r²SCAN+rVV10 predicts that TaCo6Ti5 (Cmmm) has a net magnetization of 0.5 μB/atom.